Computed values

At the r2SCAN+rVV10 level, CsTaS3 (Cmc21) shows a magnetization M of 0.00 μ_B/atom.
At the r2SCAN level, monoclinic cesium tetrafluoroantimonate(III) (P21, #4) shows an electronic part of the relative permittivity at the r²SCAN level of 2.29.
According to r2SCAN, T2-W5SiB2 has a crystal density of 15.96 g/cm³, a ΔE vs. competing phases of -14 meV per atom, a cohesive energy of 7.38 eV atom⁻¹ and a density of states at the Fermi level of 0.48 per eV per atom.
At the r2SCAN level, cubic V2Nb (Fd-3m, #227) shows a room-temperature resistivity of 99.8 μΩ·cm.
At the r2SCAN level, C15 yttrium dialuminide shows a ρph(300 K) along the best-conducting direction (r2SCAN) of 28.50 μΩ·cm, a ρ_max/ρ_min over crystal directions in r2SCAN of 1, a phonon contribution to the resistivity at 77 K (Ziman formula, r2SCAN meta-GGA) of 3.22 μΩ·cm, a phonon-limited temperature coefficient of resistivity α (300 K) of 0.385 % per K, a Drude momentum relaxation time at room temperature calculated with r²SCAN of 12.4 fs and a r2SCAN plasma frequency of 3.72 eV.
At the PBEsol level, Ba3Rh4Ge4 (I-43m) shows an atomic volume of 21.5 Å³/atom.
At the HSE06 level, KBeP (P63/mmc) (remark: without LO-TO splitting) shows an ω_max(Γ) of 616 cm-1.
According to r2SCAN, ThCr2Si2-type Pd2SrSb2 (I4/mmm, #139) has a magnetization M of 0.00 μ_B/atom.
According to PBEsol, tetragonal RuCoCaAs2 (I-4m2, #119) has a room-temperature resistivity of 48.0 μΩ·cm.
According to the Bethe-Salpeter equation (on r2SCAN's bands), K3Ta3O6(BO3)2 (P-62m) (gap: G0W0) has a lowest singlet exciton binding energy from the Bethe–Salpeter equation of 0.448 eV, an energy difference ΔE between the first non-dark singlet state and the lowest singlet state of 0.000 meV and a ΔEST of 7.3 meV.
At the r2SCAN+rVV10 level, LiSr2CuSb2 (P-6m2) shows an electron band mass of 0.35 m₀.
At the PBEsol level, tetragonal Cd2Pd2Mg (I4/mmm, #139) shows a crystal density of 9.07 g/cm³ and a density of states at the Fermi level of 0.39 per eV per atom.
At the HSE06 level, Cs2HfF6 (P-3m1) shows a computed Eg of 9.57 eV.
At the r2SCAN level, cubic AuAc (Pm-3m, #221) shows an atomic volume of 29.6 Å³/atom.
According to r2SCAN+rVV10, rhombohedral ZnCd2TeO6 (R3, #146) has a largest principal effective mass of holes of 7.88 m₀, an energy separation between the highest and second-highest valence bands at the VBM k-point of 0.11 eV, a smallest splitting between the lowest and next conduction bands near the conduction band minimum of 4.12 eV, a smallest separation ΔE_min to the next band for near-edge hole states of 0.00 eV, an abs(Ec↑ − Ec↓) of 0.00 eV and a magnitude of the exchange splitting of the valence band edge of 0.00 eV.
According to HSE06, CsPb2F5 (I4/mmm) has a computed Eg of 4.77 eV.